DFT results

At the r2SCAN level, rhombohedral As2 Cs1 Lu3 Se2 (R3̄m) shows a calculated minimum direct band gap of 1.62 eV.
At the r²SCAN+rVV10 level, trigonal S4 Ta2 Te1 (P3̄m1) shows a mass density of 6.71 g/cm³, a decomposition energy (negative if stable) of 90 meV atom⁻¹, an atomization energy per atom of 5.44 eV atom⁻¹ and a D(E_F) of 0.70 per eV per atom.
At the r2SCAN level, cubic Na1 O3 Ru1 (Fd3̄m) shows a formation energy per atom of -1.3 eV atom⁻¹.
According to r2SCAN, tetragonal Ge3 La1 Os4 Ta1 (I4mm) has an atomic volume of 17 Å^3/atom.
According to r²SCAN+U, orthorhombic Cs2 Mn1 O3 (Cmcm) has an atomic volume of 19 Å^3/atom.
At the HSE06 level, monoclinic Lu1 O8 Ta2 Tl1 (C2) shows a calculated bandgap energy of 3.4 eV.
At the r²SCAN+rVV10 level, monoclinic H3 Mn1 O4 Tl1 (C2) shows an atomic volume of 10 Å^3/atom.
According to r2SCAN, Eu2CuZnSn2 (P3m1) has a maximum atomic magnetic moment μ_max of 6.79 μB, a saturation magnetisation μ_0M_s of 0.00 T, a spin polarization ratio at the Fermi energy (absolute value) of 0.0 % and a FM stabilisation energy against the most favourable competing order of -13 meV per magnetic atom.
At the PBE level, cubic Co1 H3 Tb1 (Pm3̄m) (remark: 4f moments left out) shows a maximum atomic magnetic moment μ_max of 0.46 μB, a saturation magnetisation μ_0M_s of 0.00 T, a spin polarization ratio at the Fermi energy (absolute value) of 0.0 % and a FM stabilisation energy against the most favourable competing order of -7 meV per magnetic atom.
At the r2SCAN level, Lu2Ni2In (P4/mbm) shows a mass density of 10.42 g/cm³, a decomposition energy (negative if stable) of 28 meV atom⁻¹, an atomization energy per atom of 4.60 eV atom⁻¹ and a D(E_F) of 0.53 per eV per atom.
At the PBE level, tetragonal O6 Os1 Sc1 Sr2 (I4/m) shows a formation energy per atom of -2.5 eV atom⁻¹.
According to PBE, YCrO3 (Pnma) has a shear modulus of 94 GPa and an E-modulus of 241 GPa.